hafnium oxide HfO₂ (Pca2₁), manganese interstitial (Mnᵢ) / DD-RSH-CAM (remark: a lower state may be missing; less sure for a partly filled d or f shell; this method missed its lab check) / (+1/0) donor level above the valence band: 5.59 eV / (+1/0) donor level below the conduction band: 1.54 eV / (0/-1) acceptor level above the valence band: 5.98 eV / (0/-1) acceptor level below the conduction band: 1.14 eV / (-1/-3) transition level above the valence band: 6.35 eV / (-1/-3) transition level below the conduction band: 0.77 eV
(0001)-oriented β-Si₃N₄ with surface concentrations of 6.0 × 10¹⁴ OH/cm² and 6.0 × 10¹⁴ NH/cm², C atom (in C12H33N4Zr; bonded to 3 H and N; C-N 1.45 Å) of reacted Zr(NEtMe)4 (turned into C12H33N4Zr (with H from the slab, on O)), coverage 0.67 per nm² / r2SCAN ΔSCF on r2SCAN+rVV10 geometries (remark: not checked against measurements; the surface is metastable, as it has a lower form; other products may be lower) / C 1s CLS relative to gas-phase Zr(NEtMe)4 reference (C bonded to 3 H and N, mean over 4 atoms): -0.25 eV / initial-state part of the C 1s shift (relative to C bonded to 3 H and N in gaseous Zr(NEtMe)4, a mean over 4 such atoms): 0.44 eV / final-state (screening) part of the C 1s shift (relative to C bonded to 3 H and N in gaseous Zr(NEtMe)4, a mean over 4 such atoms): -0.69 eV
amorphous Ga2O3, O atom (bonded to 3 Ga at 1.84 to 2.18 Å), defect-free, quenched sample 8 / r2SCAN with semicore states (remark: such values missed their lab check; a learned potential made the glass) / ¹⁷O NMR quadrupolar coupling parameter C_Q: 5.53 MHz
aqueous conversion of [Bi(C2H4NO2)2(H2O)3]⁺ (roughly pentagonal bipyramidal, singlet, ligand bound by 2 amine N and 2 carboxyl O) to [Bi(C2H4NO2)(C2H5NO2)(OH)(H2O)3]⁺ (pentagonal bipyramidal, singlet, ligand bound by 1 amine N and 2 carboxyl O, protonated at amine N), balanced by liquid water; ligand, in any protonation state: glycinate / LC-ωPBE-D3(BJ)/SMD//B3LYP-D4 with no outer waters (remark: not checked against measurements) / standard Gibbs energy difference (products − reactants) at 25 °C: 16.0 kJ mol⁻¹
rutile SnO₂, aluminum on the tin site neighboring indium on the tin site (Al_{Sn}–In_{Sn}), charge -1, spin 1/2, about Cs symmetry, nucleus: Sn with 6 O at 2.06 to 2.10 Å, 3.56 Å from the atom with the most spin / r2SCAN on HSE06 geometries (remark: the isotropic part lacks core polarization) / isotropic component of the tin-119 hyperfine tensor: 39.7 MHz / ¹¹⁹Sn dipolar hyperfine coupling T (A∥ = a_iso + 2T): -0.42 MHz
interstitial-type H defect near the interface of an orthorhombic Hf₀.₅Zr₀.₅O₂(100) layer on non-crystalline Al₂O₃, 5.4 Å into the amorphous Al2O3 from interface 2, bonded to 1 O at charge +1, bonded to 2 Al at charge -1, Fermi level at the VBM of orthorhombic Hf0.5Zr0.5O2, against H2 molecules / hybrid DFT (HSE06) (remark: one site in one model; its depth differs with its charge; not checked against measurements) / formation energy for a defect charge of -1: 4.92 eV
bare TiN(100) surface, Zn atom (bonded to 2 C, and to N of the surface) of intact adsorbed ZnMe2, coverage 0.86 per nm² / PBEsol ΔSCF on r2SCAN+rVV10 geometries (remark: its lab check passed, but had no case like this; its calibration, in a metal, may not carry over) / Zn 2p3/2 core-level binding energy (CLBE, Fermi-level reference, aligned to one measured peak): 1021.97 eV
gaseous Sc(NH2), name: amidoscandium / G0W0@ωB97X-D3(BJ)//ωB97X-D3(BJ) (remark: not checked against measurements) / IE of occupied level 1, numbered from the top with degenerate levels merged: 6.1 eV / IE of occupied level 2, numbered from the top with degenerate levels merged: 6.1 eV / IE of occupied level 3, numbered from the top with degenerate levels merged: 9.6 eV / IE of occupied level 4, numbered from the top with degenerate levels merged: 12.6 eV / IE of occupied level 5, numbered from the top with degenerate levels merged: 15.9 eV / IE of occupied level 6, numbered from the top with degenerate levels merged: 25.4 eV
Si(100)-2×1 with both atoms of every dimer capped by a single H, reaction Si-H* + Cu(acac)2 → Si-Cu(acac)* + Hacac (ligand exchange on a hydrogen-ended surface), 1.18 nm² cell / transition-state theory on rev-vdW-DF2//r2SCAN+rVV10 (remark: not checked against measurements; crowded by its periodic images) / log10 of the rate constant in s⁻¹ from the adsorbed state at 100 °C: -1.0 / log10 of the rate constant in s⁻¹ from the adsorbed state at 200 °C: 1.9 / log10 of the rate constant in s⁻¹ from the adsorbed state at 300 °C: 3.9 / log10 of the rate constant in s⁻¹ from the adsorbed state at 400 °C: 5.2
Cl substitution for Cu at the (112)[11̄0] symmetric tilt GB in CuAl₂ (θ phase), substituting for Cu 1.6 Å from the boundary plane, one solute atom per 0.83 nm² / DFT (r2SCAN) (remark: not checked against measurements; the solute relaxes over 1 Å off that site) / segregation energy from its most stable form, off the lattice sites beside an empty Cu site, in bulk CuAl2 (negative if bound): -1.02 eV
HI* dissociation into H* and I* on C₂H₅-covered Ru(0001) (C₂H₅ coverage 5.9 nm⁻²), 1.02 nm² cell / harmonic transition-state theory on RPBE//rev-vdW-DF2 (remark: the barrier may be too low, as DFT didn't follow the whole path) / log10 kf(200 °C) in s⁻¹: 6.5 / log10 kf(300 °C) in s⁻¹: 7.4 / log10 kf(400 °C) in s⁻¹: 8.0 / log10 of the site-normalized backward rate constant in s⁻¹ at unit coverages, 300 °C: -4.6 / log10(reaction probability per collision from the gas) at 300 °C, site blocking by the layer ignored: -8.4
titanium silicide TiSi (Pnma), antisite disorder, long-range order parameter 0.50, where 1 is ordered and 0 random, begun with parallel moments, atoms at rest, averaged over directions, two spin channels in parallel / LDA + Kubo-Greenwood on PBEsol geometries (remark: not checked against measurements; spin mixing could raise it; the lattice partly rebuilt itself on relaxing; a cell changed shape, which a film might not allow; relaxed without spin) / residual electrical resistivity: 186 μΩ·cm
MgO (Fm-3m), Li on Mg's site next to Na on Mg's site, in its lowest form at each charge / HSEsol (remark: the pair may not be bound; not checked against measurements) / P_min (q = -2, EF at VBM), lowest principal value of the elastic dipole tensor Pij (P > 0 for expansion): 7.3 eV / intermediate principal double-force moment of the defect (elastic dipole, positive = expansive), charge -2, Fermi level at the top of the valence band: 7.5 eV / largest principal value of the elastic dipole tensor in charge state -2 with the Fermi level at the VBM (positive for lattice expansion): 8.3 eV
amorphous oxide of In and Zn in the atomic ratio 1:5, O atom (bonded to 1 In and 3 Zn at 1.91 to 2.18 Å), defect-free, quenched sample 4 / LAK on r2SCAN geometries (remark: such values missed their lab check; a learned potential made the glass) / ¹⁷O NMR quadrupolar coupling parameter C_Q: 1.89 MHz
amorphous oxide of Ga and Zn in the atomic ratio 2:1, Ga atom (bonded to 5 O; to 4 O without the defect; 3.93 Å from the defect) at an O vacancy (charge 0; the missing O was bonded to 2 Ga and 2 Zn; nearest metals Zn at 2.1 Å, Ga at 2.2 Å, Ga at 2.2 Å, Zn at 2.3 Å and Ga at 3.5 Å) / LAK on r2SCAN geometries (remark: such values missed their lab check; a learned potential made the glass; the sign means little, as η is near 1) / ⁷¹Ga quadrupole coupling constant (C_Q): -14.1 MHz
a-InGaZnO₄ (low density, 5.53 g/cc), O atom (bonded to 1 In, 1 Ga and 1 Zn; to 1 In, 1 Ga and 2 Zn without the defect; 2.23 Å from the defect) at an O vacancy with one H 3.2 Å away (charge -1; as H on metal; the missing O was bonded to 3 In and 1 Ga; the metals nearest to the vacant site are Zn at 1.4 Å, In at 1.8 Å, In at 2.3 Å, Ga at 3.0 Å and Ga at 3.5 Å) / DFT (r2SCAN) (remark: such values missed their lab check; a learned potential made the glass; metals trap two of the electrons, and in HSE06 such forms are almost never as stable as charge +1; includes a lasting rearrangement of the glass) / ¹⁷O NMR quadrupolar coupling parameter C_Q: 5.67 MHz / asymmetry parameter of the nuclear quadrupole interaction: 0.67
amorphous oxide with a metal composition of In:Ga:Zn = 3:2:1, In atom (bonded to 6 O; 3.84 Å from the defect) at an O vacancy holding one H (charge -1; as H on metal; the missing O was bonded to 2 In and 1 Ga; nearest metals Ga at 1.7 Å, In at 1.8 Å, In at 2.2 Å, Ga at 3.1 Å and Ga at 3.4 Å) / HSE06 on r2SCAN geometries (remark: such values missed their lab check, which had only other elements; a learned potential made the glass; it may ionize in a larger cell; metals trap two of the electrons, and in HSE06 such forms are almost never as stable as charge +1) / ¹¹⁵In NQCC (C_Q): -138 MHz
polar orthorhombic (Pca21) HfO2 with Se on 3.12% of the anion sites, stress-free, Hf32O62Se2 cell, single domain, axis 1 the long one and 3 along the polarization as counted from fluorite / DFT (r2SCAN) (remark: not checked against measurements) / piezo coefficient d33: -2.1 pm/V / piezo coefficient d31: -2.1 pm/V / piezo coefficient d32: -3.6 pm/V / piezo coefficient d15: -3.1 pm/V / piezo coefficient d24: 9.5 pm/V / effective piezoelectric coefficient d33,f of a clamped film along c: -4.03 pm/V
(110)-oriented CuCl surface, reaction Cu* + Cl* + 2 pyridine(g) → Cu vacancy + CuCl(py)2(g) (py = pyridine) at a top Cu atom (originally bonded to 3 Cl), 1.60 nm² cell / ωB97M-V//r2SCAN+rVV10 (remark: not checked against measurements; the whole slab distorted, so it may not be the real surface) / net reaction energy per atom removed: 0.60 eV
C (Fd3̄m), substitutional tin neighboring a carbon vacancy (Sn_{C}–v_{C}), in its lowest form at each charge / hybrid DFT (HSE06) / relaxation volume in charge state -2 with the Fermi level at the valence band maximum: 11.3 Å3 / relaxation volume for q = -2, EF at the CBM: 9.6 Å3 / dE_f/dε_∥ ((001) biaxial strain, tension positive, charge state -2, EF = E_VBM): -586 meV/% / strain derivative of the defect formation energy for uniaxial stress along [110] (tensile strain positive), charge state -2, EF at the VBM, minimum over defect orientations: -448 meV/% / max ∂E_form/∂ε for [110] uniaxial stress, tension positive, maximum taken over orientations, charge state q = -2, εF = VBM: -132 meV/%
bare InP(110) surface, N atom (bonded to 2 C and Si) of intact adsorbed SiMe2(NMe2)2, coverage 0.68 per nm² / r2SCAN ΔSCF on r2SCAN+rVV10 geometries (remark: its lab check passed, but had no case like this) / N 1s core ionization energy (relative to the vacuum level of the surface with no adsorbate, calibrated using one experimental peak): 403.72 eV
HfZrO4 (Pc), La on Hf's site next to La on Zr's site, polar orthorhombic phase, Hf and Zr in alternate (001) planes, charge -1, spin 1/2, about C1 symmetry, nucleus: Hf with 7 O at 2.11 to 2.15 Å, 2.14 Å from the atom with the most spin / PBEsol on HSE06 geometries (remark: this charge is never the stable one; the defect's images may have set the spin's place) / atomic spin population (Voronoi partitioning): -0.006 electrons
rhodium silicide RhSi (P2₁3), B20 structure, in tension along [110], other stresses relaxed / DFT-PBEsol (remark: the same calculation in r2SCAN missed its lab check) / tensile σ_ideal (first true-stress peak): 18.0 GPa
amorphous oxide with a metal composition of In:Ga:Zn = 4:1:1, O atom (neighbours In at 2.06 Å (which has 5 O), Zn at 2.13 Å (5 O), In at 2.15 Å (6 O), In at 2.29 Å (7 O)), defect-free, quenched sample 7, 1 eV broadening, energy scale calibrated to ZnO's measured peak / r2SCAN with a full core hole (remark: such values missed their lab check; a learned potential made the glass) / X-ray absorption onset E_onset at the O K edge (0.25 Mb criterion): 531.45 eV / centroid energy of the O K-edge absorption spectrum between 528 and 548 eV: 538.53 eV / energy position of peak 1 of 2 in the O K-edge X-ray absorption near-edge structure: 533.7 eV / energy of the 2nd of 2 peaks in the O K-edge XANES: 538.5 eV
interstitial oxygen in amorphous indium zinc oxide (In:Zn = 1:3), at a site where it rests at charge 0 as a peroxide ion, with O bonded to Zn at 1.98 Å, Zn at 2.04 Å, Zn at 2.42 Å, and O bonded to Zn at 1.98 Å, Zn at 2.04 Å / HSE06 (relaxed in HSE06) (remark: a learned potential made the glass; not checked against measurements, and a related check on crystals missed; one site in one model; includes a lasting rearrangement of the glass) / (0/-1) acceptor level below the conduction band: 0.06 eV / (-1/-2) double acceptor level below the conduction band: 1.05 eV / (0/-2) transition level above the valence band: 1.58 eV / (0/-1) acceptor level above the valence band: 2.07 eV
amorphous oxide with a metal composition of In:Ga:Zn = 1:3:2, Ga atom (neighbours O at 1.86, 1.89 and 1.94 Å; H at 1.57 Å; nearest metal Ga at 2.78 Å; 1.57 Å from the defect) at an O vacancy holding one H (charge +1; as H on metal; the missing O was bonded to 2 Ga and 1 Zn; nearest metals Ga at 1.8 Å, Zn at 2.0 Å, Ga at 2.8 Å, Zn at 3.3 Å and Ga at 3.5 Å) / r2SCAN ΔSCF (remark: not checked against measurements; a learned potential made the glass; includes a lasting rearrangement of the glass; without the cell's charged background, about 0.2 eV higher per unit of positive charge) / Ga 2p chemical shift in binding energy, referenced to the average of all Ga sites in the defect-free film: 0.26 eV
P-4m2 GaAlAs₂ with 6.8×10²⁰ Cd atoms/cm³ occupying 6.25% of the Al positions, ordered alloy, periodic array of neutral dopants, at the undoped r2SCAN lattice, no spin-orbit coupling / TASK on r2SCAN geometries (remark: not checked against measurements) / number of free holes per dopant atom: 1
amorphous oxide with a metal composition of In:Ga:Zn = 1:3:6, Ga atom (neighbours O at 1.82, 1.85 and 1.90 Å; H at 1.64 Å; nearest metal Ga at 3.03 Å; 1.64 Å from the defect) at an O vacancy holding one H (charge -1; as H on metal; the missing O was bonded to 1 Ga and 2 Zn; nearest metals Ga at 1.8 Å, Zn at 1.9 Å, Zn at 2.5 Å, Ga at 2.9 Å and Zn at 3.4 Å) / HSE06 on r2SCAN geometries (remark: such values missed their lab check; a learned potential made the glass; it may ionize in a larger cell; metals trap two of the electrons, and in HSE06 such forms are almost never as stable as charge +1) / ⁷¹Ga quadrupole coupling constant (C_Q): 16.2 MHz / asymmetry parameter of the nuclear quadrupole interaction: 0.58
perovskite BaTiO₃ with 4 K on the Ba site and 4 Ta on the Ti site in 8 formula units, one quasi-random cell, stress-free, space group Cc, pseudocubic axes a ≤ b ≤ c, single domain at 0 K and fixed strain / DFT (LDA) (remark: the same calculation in r2SCAN+rVV10 missed its lab check; the cell is polar, so this may be a frozen ferroelectric's response) / smallest principal component of the static permittivity tensor: 69.8 / middle eigenvalue of the static dielectric tensor: 79.1 / maximum static dielectric eigenvalue ε_max: 108
amorphous oxide of In and Zn in the atomic ratio 2:1, In atom (bonded to 6 O; 3.46 Å from the defect) at an O vacancy holding one H (charge +1; as H on metal; the missing O was bonded to 3 In and 1 Zn; nearest metals Zn at 2.0 Å, In at 2.1 Å, In at 2.2 Å, In at 2.8 Å and In at 3.5 Å) / LAK on r2SCAN geometries (remark: such values missed their lab check, which had only other elements; a learned potential made the glass) / ¹¹⁵In NQCC (C_Q): 89 MHz
α-cristobalite SiO2(101) with 4.9 F per nm², ligand transfer F* + Si(CH3)3(OCH3) → OCH3* + SiF(CH3)3, which hands OCH3 to a top Si atom (originally bonded to 3 O and 1 F), 1.63 nm² cell / r2SCAN+rVV10 / Bader atomic charge of the reacting fluorine atom in the transition-state structure: -0.89 e / Bader atomic charge of the reacting oxygen atom in the transition-state structure: -1.43 e
amorphous oxide with a metal composition of In:Ga:Zn = 1:1:4, O atom (neighbours Ga at 1.90 Å (which has 4 O), Zn at 2.03 Å (4 O), Zn at 2.14 Å (4 O), In at 2.17 Å (4 O)), defect-free, quenched sample 6, 1 eV broadening, energy scale calibrated to ZnO's measured peak / r2SCAN with half a core hole (remark: not checked against measurements; a learned potential made the glass) / peak absorption cross section at the oxygen K edge (1st peak out of 4): 1.33 Mb / O K-edge absorption cross section at the 2nd of 4 peaks: 1.21 Mb / maximum cross-section of the 3rd of 4 peaks in the O K-edge absorption spectrum: 0.50 Mb / maximum cross-section of the 4th of 4 peaks in the O K-edge absorption spectrum: 0.50 Mb